First-principles data

Calculations on the (1 1 -1) face of IrSeSn (P2_1/c) with r²SCAN+rVV10 yield a surface energy of 1.44 J/m2.

Calculations on the (2 2 1) face of B2OsW2 (Pnnm) with r²SCAN yield a surface energy of 2.54 J/m2.

With r²SCAN, we obtain for the (1 0 1) face of B2Bi4O9 (P2_1/c) a surface energy of 0.45 J/m2.

Calculations on the (0 0 1) face of Ga3Rh (P4_2/mnm) with r²SCAN yield a surface energy of 1.01 J/m2.

With r²SCAN, we obtain for the (10-11) surface of LiCu2Sn (P63/mmc) a surface energy of 1.10 J/m2.

Calculations on the (131) surface of CeHf2N4 (Cmcm) with r²SCAN+rVV10 yield a surface energy of 1.85 J/m2.

With r²SCAN+rVV10, we obtain for the (3 2 0) face of orthorhombic GeN2Zn (Pna2_1) (remark: may be polar) a surface energy of 2.24 J/m2.

With r²SCAN, we obtain for the (111) surface of ErNiGeSi2 (Cmmm) (no spin) a surface energy of 1.39 J/m2.

With r²SCAN+rVV10, we obtain for the (21-30) face of BiIn2 (P6_3/mmc) (remark: perhaps lowered by a distortion) a surface energy of 0.48 J/m2.

With r²SCAN+rVV10, we obtain for the (001) surface of V3Te2 (I4/mmm) a surface energy of 0.23 J/m2.

With r²SCAN, we obtain for the (1 0 1) face of Cd2GeS4 (I-42m) a surface energy of 0.32 J/m2.

With r²SCAN, we obtain for the (103) surface of Ba2Fe2OS2F2 (I4/mmm) a surface energy of 0.59 J/m2.